Calculations on Sc₂HfNi₄Ge₂Si₂ (Immm, no. 71) with DFT-r2SCAN yield an elastic constant C44 of 96.1 GPa, an elastic constant C55 of 92.5 GPa and an elastic constant C66 of 116 GPa. Calculations on Ca₆N₃H₂Br (P3̄m1, no. 164) with DFT-r2SCAN yield a conduction-band effective mass parallel to the ab plane of 0.86 mₑ and a me*[001] of 2.3 mₑ. With DFT-r2SCAN, we obtain for HfRh₅Ga₄ (P4/mmm, no. 123) a shortest Rh–Ga bond length of 2.58 angstrom and a shortest Hf–Rh bond length of 2.84 angstrom. Calculations on C₂₈H₁₆Cd₂N₄O₈ (P1̄, no. 2) with r²SCAN+rVV10 yield a mean atoms-in-molecules (AIM) charge on N of -1.34 e, a mean atoms-in-molecules (AIM) charge on H of 0.10 e, a mean atoms-in-molecules (AIM) charge on Cd of 1.37 e, a mean atoms-in-molecules (AIM) charge on C of 0.40 e and a mean atoms-in-molecules (AIM) charge on O of -1.25 e. With DFT-r2SCAN, we obtain for C15 HfNi2 (Fd-3m) an ε′(633 nm) of -15 and an imaginary part of the dielectric function at 633 nm of 29. With DFT-r2SCAN, we obtain for DyCuSi (P6₃/mmc, no. 194) an ε′(633 nm) of -8.2 and an imaginary part of the dielectric function at 633 nm of 14. Calculations on CoAsP (P2₁/c, no. 14) with DFT-r2SCAN yield a volume of 14 A^3/atom. With r²SCAN+rVV10, we obtain for C₄H₉N₃O₆ (P1, no. 1) a shortest H–N bond length of 1.01 angstrom, a shortest H–O bond length of 1.03 angstrom, a shortest C–H bond length of 1.09 angstrom, a shortest C–O bond length of 1.22 angstrom and a shortest O–N bond length of 1.24 angstrom. Calculations on ScMoC₂ (P6₃/mmc, no. 194) with DFT-r2SCAN yield an abs. cross section per particle volume (small sphere in water, 400–700 nm) of 13 μm²/μm³ and an abs. cross section per particle volume (small sphere in water, 700–1350 nm) of 6.5 μm²/μm³. With r²SCAN+U+rVV10 shifted to the HSE06 gap, we obtain for VMoO₅ (Cm, no. 8) a refractive index n for 589 nm light polarised nearly normal to the b–c plane of 2.87, a refractive index nb at 589 nm of 2.49 and a refractive index at 589 nm at 5° to the c axis of 2.53. Calculations on Sc₃Pd₄Ge₄ (Immm, no. 71) with DFT-r2SCAN yield a 3d orbital population per Sc atom (occupied states) of 1.8, a centre of gravity of the occupied Sc 3d states with respect to the Fermi energy of -2.12 eV, a 4d orbital population per Pd atom (occupied states) of 9.2, a centre of gravity of the occupied Pd 4d states with respect to the Fermi energy of -3.83 eV, a 4s orbital population per Ge atom (occupied states) of 1.4 and a centre of gravity of the occupied Ge 4s states with respect to the Fermi energy of -9.23 eV. With DFT-r2SCAN, we obtain for Y₂Ga₂Ge (C2/m, no. 12) an ε′(633 nm) of 5.4 and an imaginary part of the dielectric function at 633 nm of 18.